DFT results

GW (G0W0 from r2SCAN) predicts that Ba3(BO3)(PO4) in P6_3mc, hexagonal has a computed least direct gap of 5.85 eV, a quasiparticle weight at valence top of 0.78, a quasiparticle weight at conduction bottom of 0.87, a computed band gap with spin-orbit coupling of 5.86 eV and a computed least direct gap with spin-orbit coupling of 5.86 eV.
r2SCAN+U shifted to the HSE06 gap predicts that InUF6 in Fm-3m has a refractive index at long wavelengths of 1.57, an electronic permittivity of 2.45, a refractive index at 589 nm of 1.65, a Abbe number of 7.1, an onset of direct absorption at 1 per μm of 3.22 eV and a computed onset above band gap of 0.08 eV.
DFT-r2SCAN predicts that ZrGaSb in Fdd2 has a unscreened plasma energy of free electrons of 4.47 eV, a least unscreened plasma energy over polarisations of 4.36 eV, a lowest plasmon of 16.42 eV, a sunlight absorbed by an opaque piece of 44 %, a daylight through a 10 nm film of 21 % and a width of hyperbolic range of 0.00 eV.
DFT-r2SCAN predicts that TaFe4Sn in F-43m, cubic has a field gradient Vzz (Ta) of 0.00 ×10²¹ V/m², a field gradient Vzz (Fe) of -10.5 ×10²¹ V/m², a field gradient's asymmetry (Fe) of 0.00 and a field gradient Vzz (Sn) of 0.00 ×10²¹ V/m².
DFT-r2SCAN gives Ti10CrSb5 in I422, tetragonal a mean Bader basin volume (Ti) of 12.9 Å³, a mean Bader basin volume (Cr) of 18.6 Å³ and a mean Bader basin volume (Sb) of 28.6 Å³.
r2SCAN+rVV10 gives C17H16AgClN2 in P-1, triclinic an electron mass (at 18° from a) of 1.3 m_e, an electron mass (at 22° from the normal to the ac plane) of 1.8 m_e and an electron mass (at 15° from the normal to the ab plane) of 3.9 m_e.
DFT-r2SCAN predicts that BaMg3Zn2 in C2/m, monoclinic has a shear modulus of 16.5 GPa, a Young's modulus of 42.6 GPa, a Poisson ratio of 0.30, a density of 3.67 g/cm³, a hydrostatic bulk modulus of 34.7 GPa and a universal anisotropy index of 1.3.
r2SCAN shifted to the HSE06 gap gives Tl3ScF6 in Fm-3m, cubic an onset of direct absorption at 10 per μm of 4.42 eV, a direct absorption at 589 nm of 0.00 per μm and an efficiency of an ideal solar cell 0.5 μm thick by direct absorption of 0.0 %.
DFT-r2SCAN gives Au2PbBi in Amm2, orthorhombic a reflectance (450 nm) of 64 %, a reflectance (550 nm) of 67 %, a reflectance (633 nm) of 72 % and a reflectance (650 nm) of 73 %.
r2SCAN shifted to the HSE06 gap gives wurtz-kesterite Li2ZnGeSe4 an onset of direct absorption at 1 per μm of 3.01 eV, a computed onset above band gap of 0.14 eV, an onset of direct absorption at 10 per μm of 3.29 eV, a direct absorption at 589 nm of 0.00 per μm and an efficiency of an ideal solar cell 0.5 μm thick by direct absorption of 4.4 %.
DFT-r2SCAN predicts that YPd2Cu2Ag in Imm2, orthorhombic has an absorption of a small sphere in water (400 to 700 nm) of 19 μm²/μm³ and an absorption of a small sphere in water (700 to 1350 nm) of 4.0 μm²/μm³.
r2SCAN shifted to the HSE06 gap predicts that Fr2PdH6 in Fm-3m, cubic has an onset of direct absorption at 10 per μm of 4.84 eV, a direct absorption at 589 nm of 0.00 per μm and an efficiency of an ideal solar cell 0.5 μm thick by direct absorption of 0.0 %.
DFT-HSE06 predicts that K2PuS3 in C2/m, monoclinic has a computed band gap of 1.62 eV.
DFT-r2SCAN predicts that V4WS8 in P63/mmc has an energy of formation of -1.00 eV/atom.
DFT-r2SCAN gives Ca2ScRh7As3 in I-4m2 a reflectance (450 nm) of 54 %, a reflectance (550 nm) of 52 %, a reflectance (633 nm) of 59 % and a reflectance (650 nm) of 59 %.
r2SCAN+rVV10 gives C16H11ClN2OS2 in P-1 an energy above hull of 301 meV/atom, a cohesive energy of 5.12 eV/atom and a density of 1.55 g/cm³.
r2SCAN+rVV10 predicts that Tl2Tm2PaS6 in C2/m, monoclinic has a sizes of spin moments without 4f moments (with spin-orbit coupling, Pa) of 0.87 μB and a net spin moment without 4f moments (with spin-orbit coupling) of 0.95 μB per formula unit.
r2SCAN+U gives Ba2YMn3O8 in P4/mmm, tetragonal an energy of formation of -2.73 eV/atom.
r2SCAN shifted to the HSE06 gap predicts that CaPu2B10O19 in C2 has a refractive index at long wavelengths of 1.67, an electronic permittivity of 2.80, a refractive index at 589 nm of 1.69, a birefringence at long wavelengths of 0.044, a birefringence at 589 nm of 0.046 and a Abbe number of 76.
DFT-r2SCAN gives Zr6Ti4Al3Sb3 in P-62m, hexagonal an electrons per atom (filled shells, Sb 5s) of 1.4, a band centre from the Fermi level (filled shells, Sb 5s) of -10.56 eV, an electrons per atom (filled shells, Sb 5p) of 3.6 and a band centre from the Fermi level (filled shells, Sb 5p) of -3.89 eV.
DFT-r2SCAN gives Y2PtGe2 in C2/m a mean Bader charge (Y) of 1.67 e, a mean Bader charge (Pt) of -1.58 e and a mean Bader charge (Ge) of -0.88 e.
DFT-r2SCAN gives ZrVW in Imma, orthorhombic a states at Fermi level with spin-orbit coupling of 1.16 per eV per atom and a cohesive energy with spin-orbit coupling of 6.00 eV/atom.
DFT-r2SCAN gives Ti3SnO8 in Immm, orthorhombic a shear modulus of 110 GPa, a Young's modulus of 285 GPa, a Poisson ratio of 0.29, a density of 4.98 g/cm³, a hydrostatic bulk modulus of 224 GPa and a universal anisotropy index of 1.7.
DFT-r2SCAN gives Y2InSi2 in P4/mbm, tetragonal a nearest neighbours (Si–Si) of 2.35 Å, a nearest neighbours (In–Si) of 2.89 Å and a nearest neighbours (Y–Si) of 2.96 Å.